At the r2SCAN+SOC level, Ba₂Cu₄GeSb₃ in P-4m2, no. 115 shows an electronic DOS in a window of about ±0.4 eV centered on the Fermi energy of 0.337 states/eV per atom.
According to r2SCAN, a manganese-on-copper substitution in AlCuRh₂ in Fm-3m, no. 225 (on 1 of 8 sublattice sites) has an electronic DOS in a window of about ±0.4 eV centered on the Fermi energy of 0.797 states/eV per atom, a spin polarisation of the electronic states near the Fermi level of 2.59 %, a net magnetic moment of the simulation cell (spin only) of 5.119 μ_B and a largest atomic spin magnetic moment of 3.814 μ_B.
According to PBEsol, a neutral Co vacancy in Mg2Rh5CoB2 in P4/mbm (40-atom cell) has an electronic DOS in a window of about ±0.4 eV centered on the Fermi energy of 0.571 states/eV per atom, a spin polarisation of the electronic states near the Fermi level of -28.04 %, a net magnetic moment of the simulation cell (spin only) of 8.33 μ_B and a largest atomic spin magnetic moment of 2.088 μ_B.
According to PBEsol, Sn₇Ti₁₀ in P-31m, no. 162 has an electronic DOS in a window of about ±0.4 eV centered on the Fermi energy of 0.884 states/eV per atom.
At the r2SCAN+SOC level, CaSnZn in F-43m, no. 216 shows an electronic DOS in a window of about ±0.4 eV centered on the Fermi energy of 0.105 states/eV per atom.
According to HSEsol, V4C2PS in P-6m2 has an electronic DOS in a window of about ±0.4 eV centered on the Fermi energy of 0.416 states/eV per atom.
At the HSEsol level, a mercury-on-indium substitution in BiInMg₂ in Pmmn, no. 59 (on 1 of 8 sublattice sites) shows an electronic DOS in a window of about ±0.4 eV centered on the Fermi energy of 0.393 states/eV per atom.
According to HSE12s, IrNb₂Si₂ in C2/m, no. 12 has an electronic DOS in a window of about ±0.4 eV centered on the Fermi energy of 0.343 states/eV per atom.
At the mTASK level, neutral hydrogen in an interstitial position in CsCuF₃ in I4/mcm, no. 140 (supercell of 30 atoms) shows an electronic DOS in a window of about ±0.4 eV centered on the Fermi energy of 0.256 states/eV per atom.
According to LDA, a silicon-on-gallium substitution (10-fold site) in Al₈Ga₃La₃ in Immm, no. 71 (on 1 of 9 sublattice sites) has an electronic DOS in a window of about ±0.4 eV centered on the Fermi energy of 0.356 states/eV per atom.
At the optB86b-vdW level, V5RuSi2 in P-4m2 shows an electronic DOS in a window of about ±0.4 eV centered on the Fermi energy of 0.624 states/eV per atom.
At the r2SCAN level, a neutral nitrogen vacancy (next to 3 Hf and 3 Zr) in C₃Hf₃NZr in Cm, no. 8 (supercell of 48 atoms) shows an electronic DOS in a window of about ±0.4 eV centered on the Fermi energy of 0.155 states/eV per atom.